Computed values

| compound | symmetry | functional | band gap of the bands used, in HSE06 with spin-orbit coupling [eV] |
|---|---|---|---|
| monoclinic GeSi2Se6 | C2/c | r2SCAN's bands fitted to HSE06's (with spin-orbit coupling) | 2.08 |